Simulation summary

With r²SCAN+U, we obtain for CsLiMoO4 (P3c1) a density of 3.59 g/cm³.
Calculations on KBO2 (Pnma) with r2SCAN yield a calculated band gap of 4.8 eV.